Computed values

DFT-HSE06 gives the Sn_Ga-V_Ga complex in cubic GaAs (charge -1, spin 1/2, about C1 symmetry, nucleus: As with 3 Ga at 2.45 to 2.46 Å, with the most spin) (remark: probably depends on the cell's size; sensitive to the k-mesh; rough, as it's sensitive to the k-mesh) a C_Q(⁷⁵As) of 89.1 MHz and a η_Q of 0.06.

binary-encounter-Bethe (BEB) theory on G0W0 levels//ωB97X-D3(BJ) predicts that gaseous RuBr2 (name: ruthenium dibromide) (remark: not checked against measurements) has an electron collisional ionisation rate coefficient in a Maxwellian plasma with kT_e = 2 eV of 5.2e-16 m³/s, an electron collisional ionisation rate coefficient in a Maxwellian plasma with kT_e = 3 eV of 4.2e-15 m³/s, an electron collisional ionisation rate coefficient in a Maxwellian plasma with kT_e = 5 eV of 2.5e-14 m³/s and an electron collisional ionisation rate coefficient in a Maxwellian plasma with kT_e = 10 eV of 1.2e-13 m³/s.

r²SCAN+rVV10//rev-vdW-DF2 gives conversion of adsorbed Mo((CH3)3CN)2(N(CH3)2)2 into Mo(CH3C(CH2)(CH3)N)((CH3)3CN)(N(CH3)2)2 and an H atom, both adsorbed, on molybdenum (110) precovered by 24.0 B atoms per square nanometre (slab area 1.75 × 10⁻¹⁴ cm² per cell) (remark: the same calculation in rev-vdW-DF2 missed its lab check on clean surfaces' barriers; the barrier may be far too high, as the path may not begin at the reactant's lowest pose; the search may have missed a lower arrangement of the layer) a forward activation barrier from the adsorbed reactant of 1.86 eV.

PBE0-D3(BJ)/SMD//B3LYP-D4 gives the aqueous cleavage of the Si-O bond of Si(OH)3-OC(O)CH3 (a cluster model of deposited SiO2) by acid hydrolysis with H3O⁺ (associative pathway, 3 additional explicit waters, etchant concentration 1 mol/L) (remark: this method missed its lab check; the change with temperature is unreliable; probably too high, as the hydronium must stay beside the bond) a common logarithm of the transition-state theory (TST) rate per bond per second in 1 molar etchant at 80 °C of 2.2 and a common logarithm of the transition-state theory (TST) rate per bond per second in 1 molar etchant at 160 °C of 2.1.